With r²SCAN, we obtain for the Hf_Y–N_O center in bixbyite Y₂O₃ (charge -1, C1 symmetry) a N–Hf bond length at the defect of 2.034 Å and a total spin magnetic moment of 1 μB.